Computed values

HfZr₄C₅ in I4/mmm, no. 139 was studied in PBEsol with spin–orbit coupling, where its a-axis plasma energy equals 3.0 eV and its plasma frequency ωp along c equals 3.0 eV. Within DFT-r2SCAN, BaAg₂ in P6/mmm, no. 191 is found to have a plasma frequency of 4.1 eV, a square root of the mean-square Fermi velocity of 0.75 ×10⁶ m/s, an electronic density of states N(EF) for both spin directions of 0.34 per eV per atom, an EPC constant λ of 0.21, an electron–phonon transport coupling constant λtr of 0.20 and a λtr-weighted median phonon energy of 7.7 meV. Within DFT-r2SCAN, La₇Ni₃ in P6₃mc, no. 186 is found to have an a-axis plasma energy of 1.6 eV and a plasma frequency ωp along c of 2.1 eV. YNiGa₅ in P4/mmm, no. 123 was studied in DFT-r2SCAN, where its a-axis plasma energy equals 6.5 eV and its plasma frequency ωp along c equals 4.5 eV. Within DFT-r2SCAN, YZnGe in P6₃/mmc, no. 194 is found to have an a-axis plasma energy of 2.9 eV and a plasma frequency ωp along c of 2.1 eV. Within DFT-r2SCAN, BaNiGe in Pnma is found to have an a-axis plasma energy of 1.3 eV, an ωp (E ∥ b) of 2.3 eV and a plasma frequency ωp along c of 1.8 eV. Hf₅Ge₃ in P6₃/mcm, no. 193 was studied in PBEsol with spin–orbit coupling, where its plasma frequency equals 2.9 eV, its square root of the mean-square Fermi velocity equals 0.40 ×10⁶ m/s, its electron–phonon coupling-weighted log-average phonon energy ħω_log equals 13 meV, its λ-weighted rms phonon frequency √⟨ω²⟩ equals 16 meV, its electron-phonon coupling constant λ times mean square phonon energy equals 63 meV² and its median phonon energy weighted by α²F(ω)/ω equals 13 meV. G-phase Zr₆Ni₁₆Si₇ was studied in DFT-r2SCAN, where its plasma frequency equals 1.9 eV, its square root of the mean-square Fermi velocity equals 0.18 ×10⁶ m/s, its electronic density of states N(EF) for both spin directions equals 0.52 per eV per atom, its EPC constant λ equals 0.24, its electron–phonon transport coupling constant λtr equals 0.25 and its λtr-weighted median phonon energy equals 24 meV. Within DFT-r2SCAN, LaFeCoC₂ in I4̄m2, no. 119 is found to have an a-axis plasma energy of 3.7 eV and a plasma frequency ωp along c of 4.0 eV. Within PBEsol with spin–orbit coupling, Au₄Al₃ in I4/mmm, no. 139 is found to have a plasma frequency of 4.5 eV, a square root of the mean-square Fermi velocity of 0.95 ×10⁶ m/s, an electronic density of states N(EF) for both spin directions of 0.14 per eV per atom, an EPC constant λ of 0.32, an electron–phonon transport coupling constant λtr of 0.37 and a λtr-weighted median phonon energy of 4.9 meV. Hf₃Ge₂ in P4/mbm, no. 127 was studied in PBEsol with spin–orbit coupling, where its a-axis plasma energy equals 3.2 eV and its plasma frequency ωp along c equals 3.9 eV. Within DFT-r2SCAN, La₃NiPd₂Sn₃ in P6̄2m, no. 189 is found to have a plasma frequency of 2.0 eV, a square root of the mean-square Fermi velocity of 0.40 ×10⁶ m/s, an electron–phonon coupling-weighted log-average phonon energy ħω_log of 11 meV, a λ-weighted rms phonon frequency √⟨ω²⟩ of 12 meV, an electron-phonon coupling constant λ times mean square phonon energy of 20 meV² and a median phonon energy weighted by α²F(ω)/ω of 11 meV. FeNi₃ in Pmmn, no. 59 was studied in DFT-PBEsol, where its plasma frequency of the majority-spin carriers equals 4.9 eV, its majority-spin density of states at the Fermi level equals 0.16 per eV per atom, its λep for majority-spin carriers equals 0.068, its λtr (majority spin) equals 0.067, its plasma frequency of the minority-spin carriers equals 1.8 eV and its minority-spin density of states at the Fermi level equals 0.78 per eV per atom. rock salt thorium monophosphide was studied in PBEsol with spin–orbit coupling, where its plasma frequency equals 5.6 eV, its square root of the mean-square Fermi velocity equals 0.65 ×10⁶ m/s, its electron–phonon coupling-weighted log-average phonon energy ħω_log equals 16 meV, its λ-weighted rms phonon frequency √⟨ω²⟩ equals 22 meV, its electron-phonon coupling constant λ times mean square phonon energy equals 150 meV² and its median phonon energy weighted by α²F(ω)/ω equals 13 meV. Within DFT-r2SCAN, ScPdPt2 in P4/mmm is found to have a plasma frequency of 4.8 eV, a square root of the mean-square Fermi velocity of 0.43 ×10⁶ m/s, an electronic density of states N(EF) for both spin directions of 0.76 per eV per atom, an EPC constant λ of 0.31, an electron–phonon transport coupling constant λtr of 0.33 and a λtr-weighted median phonon energy of 13 meV. NdCoSi₂ in Cmcm, no. 63 was studied in DFT-r2SCAN, where its plasma frequency equals 4.4 eV, its square root of the mean-square Fermi velocity equals 0.53 ×10⁶ m/s, its electronic density of states N(EF) for both spin directions equals 0.46 per eV per atom, its EPC constant λ equals 0.59, its electron–phonon transport coupling constant λtr equals 0.61 and its λtr-weighted median phonon energy equals 14 meV.